Calculated properties

Tm15S22 (C2/m) by r2SCAN meta-GGA -> Im ε_inter at ħω = 3 eV 0.85, Im ε_inter at ħω = 5 eV 8.2
Hf₂MgC (R3̄m, No. 166) by r2SCAN meta-GGA -> Im ε_inter at ħω = 3 eV 9.3, Im ε_inter at ħω = 5 eV 5.5